DFT results

Crystal, Case, Theory, Remark, Most stable charge state over the full EF range of the a-InGaZn4O7 bandgap [e]
boron interstitial close to the amorphous HfO2/amorphous InGaZn4O7 interface, "1.3 Å into the amorphous InGaZn4O7 from interface 2, bonded to 4 O at charge +3", r2SCAN, one site in one model; shallow levels aren't counted; includes a wider rearrangement of the stack, 3
carbon interstitial close to the amorphous Al2O3/amorphous InGaZn4O7 interface, "5.5 Å into the amorphous Al2O3 from interface 2, bonded to 1 Al + 2 O at charge +2", TASK, one site in one model; shallow levels aren't counted, 2